Computed values

crystal & symmetry & functional & result \\
\hline
Ba2PtCuZn6 & R-3m, #166 & r2SCAN & reflectance dip wavelength 440 nm; reflectivity at the dip 43 % \\
Hg2P2Se6 & C2/c, #15 & r2SCAN+rVV10 shifted to the HSE06 gap & refractive index at 589 nm normal to the ab plane 2.94; na(589 nm) 3.56; refractive index nb at 589 nm 3.61 \\
Li2Ba2Pb7(P4O13)2(P2O7)2 & P-1 & r2SCAN shifted to the HSE06 gap & long-wavelength index of refraction 1.78; optical dielectric constant 3.18; 589 nm refractive index 1.81; optical anisotropy Δn in the long-wavelength limit 0.015; birefringence Δn at 589 nm 0.016; reciprocal dispersive power 44 \\
Y2ScAlN & P4/mmm, #123 & r2SCAN & elastic stiffness constant C11 204 GPa; elastic stiffness constant C12 32.9 GPa; elastic stiffness constant C13 56.5 GPa; elastic stiffness constant C33 191 GPa; elastic stiffness constant C44 80.8 GPa; elastic stiffness constant C66 63.3 GPa \\
Sr2Rh4InSb3 & P-4m2 & r2SCAN & average QTAIM atomic volume of Sr 18.6 Å3; average QTAIM atomic volume of Rh 22.6 Å3; average QTAIM atomic volume of In 19.9 Å3; average QTAIM atomic volume of Sb 24.2 Å3 \\
TiRhAu & Cmcm, #63 & r2SCAN & absorption cross section per unit volume of a small sphere in water from 400 to 700 nm 10 μm²/μm³; absorption cross section per unit volume of a small sphere in water from 700 to 1350 nm 4.1 μm²/μm³ \\
NdYbSe3 & Cmcm, #63 & r2SCAN+rVV10 & net moment μ_net not counting the neodymium 4f electrons 0.00 μB per formula unit \\
Ba2FeWO6 & Immm, #71 & HSE06 & calculated direct gap Eg^dir 1.94 eV; calculated SOC-corrected band gap 1.92 eV \\
TaNb2Zn & P4mm, #99 & r2SCAN & shear modulus G 51.8 GPa; modulus of elasticity in tension 141 GPa; Poisson's ratio ν 0.36; density 10.6 g/cm³; incompressibility K 168 GPa; AU 0.65 \\
ScV2Al4 & I4/mmm, #139 & r2SCAN & density of electronic states at εF 0.36 per eV per atom \\
MnSn2TeO8 & Cmmm & r2SCAN+U & resistivity–mean free path product along the worst axis 165 ×10⁻¹⁶ Ω m² \\
KLiSe & P4/nmm, #129 & r2SCAN + SOC & spin-splitting energy ΔE (VB) 0.00 meV; VB spin-splitting coefficient α 0.00 eV Å; SOC-induced conduction-band spin splitting 0.00 meV; spin-splitting parameter α of the conduction band 0.00 eV Å \\
Y3Sb2P & P-3m1, #164 & r2SCAN+rVV10 & shear modulus G 46.2 GPa; modulus of elasticity in tension 115 GPa; Poisson's ratio ν 0.24; density 5.53 g/cm³; incompressibility K 73.3 GPa; AU 0.90 \\
CuMgAuO4 & Imma, #74 & r2SCAN shifted to the HSE06 gap & calculated onset–gap separation (E_onset − E_gap) 0.45 eV; energy at which direct absorption first reaches 10 per micrometre 2.43 eV; 589 nm absorption coefficient due to k-conserving transitions 6.6 per μm; photovoltaic efficiency limit of a 0.5 μm film from direct optical transitions 17.3 % \\
Hf2NiAsP & P63/mmc, #194 & r2SCAN & B0 165 GPa \\
C14H13NO5 & P-1 & r2SCAN+rVV10 & energy separation between the two highest valence bands 0.01 eV \\
Co3Ga & P63/mmc, #194 & r2SCAN & electric field gradient Vzz at Co -0.91 ×10²¹ V/m²; η of the EFG at Co 0.97; unsigned quadrupole coupling constant (QCC) of Co 9.21 MHz; maximum cobalt nuclear quadrupole resonance (NQR) frequency 1.77 MHz; electric field gradient Vzz at Ga -0.59 ×10²¹ V/m²; η of the EFG at Ga 0.00 \\
ScPt2Ge & P63/mmc, #194 & r2SCAN & DOS at EF with SOC 0.33 per eV per atom \\
NbCoRuZn & F-43m, #216 & r2SCAN & unscreened Drude plasma energy 2.64 eV; lowest plasmon energy 15.79 eV; solar-weighted absorptance of an optically thick sample 43 %; T_lum (film thickness 10 nm) 15 %; mean imaginary part of the interband dielectric function from 800 to 2500 nm 36 \\
CaY2Se4 & Imma & r2SCAN+rVV10 & elastic stiffness constant C44 25.9 GPa; elastic stiffness constant C55 27.5 GPa; elastic stiffness constant C66 38.6 GPa \\
La3Co2Sn4 & C2/m, #12 & r2SCAN & average Bader charge of La 1.38 e; average Bader charge of Co -0.33 e; average Bader charge of Sn -0.87 e \\
CsNaSi2O5 & Pna21, #33 & HSE06 & calculated energy gap 6.34 eV \\
K2CoWO2(PO4)2 & P41212, #92 & r2SCAN+U & cell volume per atom 14.3 Å³ per atom \\
Sr2Pd2Ge & C2/c, #15 & r2SCAN & unscreened Drude plasma energy 2.68 eV; minimum unscreened plasma energy over polarizations 2.18 eV; lowest plasmon energy 11.07 eV; localized surface plasmon resonance quality factor −ε1/ε2 at 633 nm 0.13; solar-weighted absorptance of an optically thick sample 47 %; T_lum (film thickness 10 nm) 35 % \\
Ti2Mn3Si & P63/mmc & r2SCAN & cell volume per atom 13.5 Å³ per atom \\
AgHg2InS4 & I-42m & r2SCAN+rVV10 & average Bader charge of Ag 0.43 e; average Bader charge of Hg 0.59 e; average Bader charge of In 1.34 e; average Bader charge of S -0.74 e \\
YbAuIn & P-62m & r2SCAN & imaginary dielectric function ε2 (interband only) at 3 eV 9.7; imaginary dielectric function ε2 (interband only) at 5 eV 4.7 \\
Ni7GeSi2 & I4/mmm, #139 & r2SCAN & average Bader charge of Ni -0.20 e; average Bader charge of Ge 0.15 e; average Bader charge of Si 0.62 e \\
Ba2PdInO6 & Fm-3m, #225 & r2SCAN & Curie temperature TC 143 K; MFA critical temperature Tc 173 K; paramagnetic Curie–Weiss temperature 173 K; magnon band width 112 meV \\
La2Ni & P-62m, #189 & r2SCAN & La 5d partial density of states at the Fermi level per eV per La atom 1.05; La 4f partial density of states at the Fermi level per eV per La atom 0.098; Ni 3d partial density of states at the Fermi level per eV per Ni atom 0.49 \\
ScNiSb & P63/mmc, #194 & r2SCAN & resistivity–mean free path product along the worst axis 23.0 ×10⁻¹⁶ Ω m² \\
Cu2MnO5 & C2/m, #12 & r2SCAN+U & cell volume per atom 12.8 Å³ per atom \\